Computed values

Calculations on SrCd5 [F-43m] with PBEsol yield a lowest optical phonon at the zone centre (negative if imaginary) of 42.79 cm⁻¹.

With r2SCAN, we obtain for CePtSi [I41md] a density of states within about 0.2 eV of the Fermi level of 1.564 states/eV per atom.

With BEEF-vdW, we obtain for BaRuAs [P4/nmm] a density of states within about 0.2 eV of the Fermi level of 0.710 states/eV per atom.

Calculations on ZnCd3STe3 [R3m] with HSE06 yield an onset of strong absorption (10 per μm) of 2.950 eV, a reflectance at 589 nm of 22.62 %, a refractive index at 589 nm of 2.804, an extinction coefficient at 589 nm of 0.155, a refractive index at 193 nm of 1.822 and an extinction coefficient at 193 nm of 1.947.

With evGW@r²SCAN, we obtain for HgAgKS2 [C2/m] (+3% biaxial strain parallel to (010)) a computed band gap of 1.10 eV.

With r2SCAN, we obtain for TiTa2Si2C5 [P3m1] (P3m1 site ordering, fraction of unlike pairs = 20%) a volume of 12.4 Å³/atom.

With PBEsol, we obtain for GaW3C2 [P6_3/mmc] a bulk modulus of 260 GPa.

With HSE06, we obtain for pyrochlore Bi2Sn2O7 [Fd-3m] (-2% biaxial strain in the (110) plane) a density of 8.738 g/cm³, a mean distance to the nearest neighbour of 2.104 Å, a shortest distance from Bi to its first shell of neighbours of 2.272 Å, a longest distance from Bi to its first shell of neighbours of 2.609 Å and a strain normal to the (110) plane of 1.853 %.